First-principles data

According to LDA+U, copper trifluoride (space group C2/m, #12) (ε_biax = -2.4% in the (001) plane, all other strains zero) has a magnetic moment of 0.50 μB/atom.

At the LDA level, LiRh2NiC (space group P4/mmm, #123) (in the MgRh2NiC lattice) shows a magnetic moment of 0.00 μB/atom.

According to LDA (VWN), VInF3 (space group Pm-3m, #221) has a magnetic moment of 0.00 μB/atom.

At the PBEsol+SOC level, NaIrF6 (space group R-3, #148) shows a magnetic moment of 0.15 μB/atom.

According to PBEsol, Co3CuAl2 (space group P4mm) (+1.5% biaxial strain in the (001) plane) has a magnetic moment of 0.42 μB/atom.

According to LDA+U, La2Mn2O3Te2 (space group I4/mmm, #139) ((100)-plane biaxial strain: -0.8%) has a magnetic moment of 0.00 μB/atom.

According to DD-RSH-CAM, NbFeP (space group F-43m, #216) (in the NbFeAs lattice) has a magnetic moment of 0.00 μB/atom.

According to HSE12, LaCoNiP2 (space group I-4m2) (remark: doubtful: it relaxed to a cell whose proportions differ from the given one's by over 8%) has a magnetic moment of 0.45 μB/atom.